DFT results

- Ta2Te in #129: r2SCAN+rVV10 interband ε2 (3 eV) 14, interband ε2 (5 eV) 14
- RbTlCaCl4 in #107: r2SCAN + spin-orbit coupling valence spin splitting 18 meV, conduction spin splitting 51 meV, conduction spin splitting coefficient α 0.36 eV Å
- YbPtSi in #62: DFT (r2SCAN) width of hyperbolic range 0.00 eV, mean interband ε2 from 800 to 2500 nm 40
- Fr2KGdCl6 in #225: r2SCAN+rVV10 effective density of valence states at 300 K 9.3e+20 per cm³, distance to the next valence band of its spin 0.00 eV, distance to the valence top of the other spin 0.00 eV
- Ba2PI in #166: r2SCAN+rVV10 electron mass (in the ab plane) 0.46 m_e, electron mass (along c) 0.48 m_e
- LaMg5Zn2 in #71: DFT (r2SCAN) elastic constant (C44) 25.5 GPa, elastic constant (C55) 49.2 GPa, elastic constant (C66) 46.0 GPa
- Mg3AuZn in #74: DFT (r2SCAN) formation energy -0.28 eV per atom
- MgPd3 in #139: DFT (r2SCAN) reflectance (450 nm) 58 %, reflectance (550 nm) 59 %, reflectance (633 nm) 57 %, reflectance (650 nm) 56 %
- Tl4Sn5S12 in P-1: r2SCAN+rVV10 shifted to the HSE06 gap refractive index at long wavelengths 2.70, electronic permittivity 7.27, refractive index at 589 nm 2.98, birefringence at long wavelengths 0.074, birefringence at 589 nm 0.117, onset of direct absorption at 1 per μm 2.38 eV
- Ti6VIr5 in Cmmm: DFT (r2SCAN) width of hyperbolic range 0.00 eV, mean interband ε2 from 800 to 2500 nm 43
- Y4Mg3Ru2 in #10: DFT (r2SCAN) interband ε2 (0.5 eV) 78, interband ε2 (0.75 eV) 50, interband ε2 (1 eV) 34, interband ε2 (1.25 eV) 25, interband ε2 (1.5 eV) 22, interband ε2 (2 eV) 17
- SrIr5Zn7 in #44: DFT (r2SCAN) states at the Fermi level 0.46 per eV per atom
- Li2Cu2O(SO4)2 in #77: hybrid DFT (HSE06) theoretical least direct gap 3.61 eV
- Na2TlSbBr6 in R3, 121Sb Mössbauer spectrum: r2SCAN+rVV10 isomer shift against InSb (Sb) -9.60 mm/s, quadrupole coupling (Sb) 0.49 mm/s, field gradient Vzz (Sb) -1.13 ×10²¹ V/m², field gradient's asymmetry (Sb) 0.00
- Rb2NaCu2Cl6 in #12: r2SCAN+rVV10 formation energy -1.54 eV per atom
- ScMg15 in #187: DFT (r2SCAN) volume 22.8 Å³ per atom
- Sr(O2)Br2 in #12: r2SCAN+rVV10 formation energy -1.43 eV per atom
- AgTe2 in Pa-3: r2SCAN+rVV10 states at the Fermi level per eV per atom of its element (Ag 4d) 0.24, states at the Fermi level per eV per atom of its element (Te 5s) 0.010, states at the Fermi level per eV per atom of its element (Te 5p) 0.72
- Sc3Ag9Zn2 in #71: DFT (r2SCAN) volume 18.5 Å³ per atom
- Hf2ZrRh3 in #123: DFT (r2SCAN) absorption of a small sphere in water (400 to 700 nm) 19 μm²/μm³, absorption of a small sphere in water (700 to 1350 nm) 5.9 μm²/μm³
- Sc3PdO in #63: DFT (r2SCAN) colour CIELAB (L*) 76, colour CIELAB (a*) 3, colour CIELAB (b*) 18, colour CIELAB (C*) 19
- MgSiO3 orthopyroxene: r2SCAN shifted to the HSE06 gap refractive index at 589 nm (along a) 1.63, refractive index at 589 nm (along b) 1.64, refractive index at 589 nm (along c) 1.64 [lab value: refractive index 1.659 (enstatite, at 589 nm, mean index)]
- Ir7Al in #225, 193Ir nuclear gamma resonance (NGR) spectrum: DFT (r2SCAN) mean isomer shift against Ir metal 0.05 mm/s
- AgIn3As2Te2 in P-4m2: HSE06 + spin-orbit coupling electron mass in the lightest direction 0.044 m_e, electron mass in the heaviest direction 0.051 m_e, electron density of states mass 0.040 m_e, effective density of conduction states at 300 K 2e+17 per cm³, hole mass 0.38 m_e, hole mass in the lightest direction 0.32 m_e
- NaSm2IrO6 in P21/c: DFT (r2SCAN) distance to the next valence band of its spin 0.00 eV
- Rb2U3Se8 in C2/m: r2SCAN+rVV10 mean electron effective mass 0.77 electron masses
- Ho3Cu4Ge4 in Immm: DFT (r2SCAN) interband ε2 (3 eV) 17, interband ε2 (5 eV) 9.5
- CaPdP2O7 in Imma: DFT (r2SCAN) formation energy -2.35 eV per atom
- NaAuH2 in #166: DFT (r2SCAN) electron density of states mass 1.4 m_e, effective density of conduction states at 300 K 4e+19 per cm³, distance to the next conduction band 3.59 eV, hole mass 1.0 m_e, hole density of states mass 12 m_e, effective density of valence states at 300 K 1e+21 per cm³
- ordered Cs0.5Li0.5PuF4 in #10: DFT (r2SCAN) formation energy -3.71 eV per atom
- TaNb2C2 in Immm: DFT (r2SCAN) shear modulus 138 GPa, Young's modulus 348 GPa, Poisson ratio 0.26, density 9.94 g/cm³, hydrostatic bulk modulus 244 GPa, universal anisotropy index 0.29
- Na5YbNbP4 in #9: DFT (r2SCAN) mean Bader basin volume (Na) 10.5 Å³, mean Bader basin volume (Yb) 18.0 Å³, mean Bader basin volume (Nb) 15.8 Å³, mean Bader basin volume (P) 43.2 Å³